We ran a mean-field microkinetic model on RPBE//rev-vdW-DF2 (worse than guessing on published processes) on thermal ALD of Ru on Ru(0001) using RuOF4 followed by AlH3(N(CH3)3) (doses: 10 Pa for 2 s then 100 Pa for 10 s, with 5 s purges) (remark: this model missed its lab check; the cycles deposit an excess of the co-reactant's metal, off the film's composition; the co-reactant alone keeps depositing its own metal) and found that its net GPC (Ru, 300 °C) is 7.8 atoms/nm² and its net GPC (Ru, 400 °C) is 11 atoms/nm².